PdSe3SnTe (P2_1), -2% [010] uniaxial strain; HSE; theoretical band gap Eg: 0.63 eV
ordered Hf0.5Zr0.5S1.75Se0.25 (P3m1); HSE06+D3; theoretical band gap Eg: 1.17 eV
barium uranium nickel oxide Ba2UNiO6 (Fm-3m); HSE; theoretical band gap Eg: 3.36 eV
LaZnGa (Imm2); rev-vdW-DF2; theoretical band gap Eg: 0.00 eV